Within DD-PBE0 on HSE06 geometries, N on Si's site in β-Si3N4 [P63/m] (charge +2, spin 1/2, about Cs symmetry, nucleus: Si with 4 N at 1.72 to 1.73 Å, 1.72 Å from the atom with the most spin, the lower in isotropic coupling's size of 2 such) (remark: the isotropic part lacks core polarization) is found to have an isotropic HFCC of ²⁹Si of 30.4 MHz and an anisotropic ²⁹Si hyperfine constant b (A∥ = a + 2b) of 0.70 MHz. Si on the Sn site (SiSn) in rutile tin dioxide (charge +1, spin 1/2, about C2v symmetry, nucleus: Si with 5 O at 1.74 to 1.82 Å, part of the defect, 2.13 Å from the atom with the most spin) was studied in DD-PBE0 on HSE06 geometries (remark: the isotropic part lacks core polarization), where its isotropic HFCC of ²⁹Si equals 9.57 MHz and its anisotropic ²⁹Si hyperfine constant b (A∥ = a + 2b) equals -0.38 MHz. A substitutional Zn dopant next to a substitutional N dopant (ZnSi–NSi) in c-silicon (charge 0, spin 1/2, about Cs symmetry, nucleus: Si with 4 Si at 2.35 to 2.36 Å, 3.84 Å from the atom with the most spin, mean of 2 alike) was studied in PBEsol on HSE06 geometries (remark: the isotropic part lacks core polarization), where its isotropic HFCC of ²⁹Si equals -4.99 MHz and its anisotropic ²⁹Si hyperfine constant b (A∥ = a + 2b) equals -2.17 MHz. Within DD-PBE0 on HSE06 geometries, O in an interstitial position next to O in an interstitial position (Oᵢ–Oᵢ) in 4H-silicon carbide [P6₃mc] (4H polytype, charge +1, spin 1/2, about Cs symmetry, nucleus: Si with 2 O at 1.58 to 1.70 Å and 2 C at 1.78 Å, 2.61 Å from the atom with the most spin) (remark: this charge is never the stable one; the isotropic part lacks core polarization) is found to have an isotropic HFCC of ²⁹Si of -19.1 MHz and an anisotropic ²⁹Si hyperfine constant b (A∥ = a + 2b) of -5.46 MHz. Sn on the Si site next to B on the Si site (SnSi–BSi) in quartz (silica) [P3₂21] (charge 0, spin 1/2, about C1 symmetry, nucleus: Si with 4 O at 1.61 to 1.63 Å, 3.86 Å from the atom with the most spin) was studied in DD-PBE0 on HSE06 geometries (remark: the isotropic part lacks core polarization), where its isotropic HFCC of ²⁹Si equals 1.25 MHz and its anisotropic ²⁹Si hyperfine constant b (A∥ = a + 2b) equals -0.17 MHz. P on the Si site (PSi) in sinoite (disilicon dinitride oxide) (charge -2, spin 1/2, about C1 symmetry, nucleus: Si with 1 O at 1.63 Å and 3 N at 1.72 to 1.76 Å, 3.13 Å from the atom with the most spin) was studied in PBEsol on HSE06 geometries (remark: this charge is never the stable one; the isotropic part lacks core polarization), where its isotropic HFCC of ²⁹Si equals -13.2 MHz and its anisotropic ²⁹Si hyperfine constant b (A∥ = a + 2b) equals -1.48 MHz. A vacancy of Ge next to interstitial F in zinc-blende SiGe [F-43m] (an ordered alloy, charge -1, spin 1, about Cs symmetry, nucleus: Si with 1 F at 1.63 Å and 3 Si at 2.34 Å, part of the defect, 4.12 Å from the atom with the most spin) was studied in PBEsol on HSE06 geometries (remark: the isotropic part lacks core polarization), where its isotropic HFCC of ²⁹Si equals -0.56 MHz and its anisotropic ²⁹Si hyperfine constant b (A∥ = a + 2b) equals 0.30 MHz.